Computed values

Task: estimate the r²SCAN result for HCoSe2 (Cmcm) (P = 2.5 GPa).
Answer: distance from hydrogen to the furthest atom in its first coordination sphere 1.734 Å and relative volume variation -2.731 %

Q: What does GGA-PBEsol give for EuH2 (Pnma) (-0.75% (001) biaxial strain)?
A: The distance from hydrogen to the furthest atom in its first coordination sphere is 2.898 Å and the lattice strain perpendicular to the (001) planes is 0.496 %.